Within HSE06 on r2SCAN geometries, W-substituted α-Ga2O3 (R-3c) ([W] = 1.3×10²¹ cm⁻³, 3.12% of Ga sites) (neutral dopant array, unrelaxed cell (undoped r2SCAN lattice), site symmetry 3, SOC off) (remark: not checked against measurements) is found to have a computed average energy of the spin-majority W d gap state, referenced to the valence-band maximum of 3.76 eV, a computed lower edge of the majority-spin in-gap W d band relative to the VBM of 3.71 eV, a computed top of the majority-spin W d level in the gap above the valence band edge of 3.85 eV, a filling of the majority-spin W d level in the gap of 100 % and a share on W of the majority-spin W d level in the gap of 78 %.